## Zn4Se2STe (space group Pm)
HLE17 results
harmonic average of the effective mass of holes over crystal directions: 0.392 m_0

## BeSTe₂Zn₂ (space group P6₃mc, hexagonal)
PBEsol results
harmonic average of the effective mass of holes over crystal directions: 0.277 m_0
G_H: 29.84 GPa
modulus of elasticity (Hill average): 76.76 GPa
second-order elastic constant C11: 99.84 GPa
second-order elastic constant C12: 38.81 GPa

## Al₂Cd₂GeN₆Si (space group P1, triclinic)
r2SCAN results
harmonic average of the effective mass of holes over crystal directions: 1.517 m_0
highest Γ-point phonon frequency of the simulation cell: 888.9 1/cm
ΔE_mix vs. P21 CdAlSiN₃ and P21 CdAlGeN₃: 2.386 meV per atom

## La₄O₉Sr₃ (space group R32, rhombohedral)
PBEsol results
harmonic average of the effective mass of holes over crystal directions: 2.341 m_0
G_H: 31.98 GPa
modulus of elasticity (Hill average): 86.68 GPa
second-order elastic constant C11: 154.7 GPa
second-order elastic constant C12: 91.27 GPa

## Cs3Nb2BiO9 (space group P-3m1)
PBEsol results
remark: doubtful
harmonic average of the effective mass of holes over crystal directions: 1.378 m_0

## AsGe₂P₂SbZn₂ (space group P1, triclinic)
WC results
harmonic average of the effective mass of holes over crystal directions: 0.096 m_0

## RbGeSbBr6 (space group P312)
LDA results
remark: doubtful
harmonic average of the effective mass of holes over crystal directions: 4.776 m_0

## Ag₂Bi₂O₂SSe (space group P4mm, tetragonal)
BEEF-vdW results
remark: doubtful
harmonic average of the effective mass of holes over crystal directions: 0.534 m_0

## Mg₆NPSb₂ (space group Fm-3m, cubic)
PBEsol results
harmonic average of the effective mass of holes over crystal directions: 0.160 m_0
G_H: 42.75 GPa
modulus of elasticity (Hill average): 105.8 GPa
second-order elastic constant C11: 136.5 GPa
second-order elastic constant C12: 32.37 GPa

## CdCu₂Se₂SiTe₂ (space group C2, monoclinic)
PBEsol+D3 results
harmonic average of the effective mass of holes over crystal directions: 0.132 m_0

## Cu₃LiSe₄Ti (space group P-43m, cubic)
PBEsol results
harmonic average of the effective mass of holes over crystal directions: 0.574 m_0
G_H: 20.84 GPa
modulus of elasticity (Hill average): 55.20 GPa
second-order elastic constant C11: 87.40 GPa
second-order elastic constant C12: 34.83 GPa

## Al₃As₂InSb₂ (space group Pm, monoclinic)
HSE06 results
harmonic average of the effective mass of holes over crystal directions: 0.224 m_0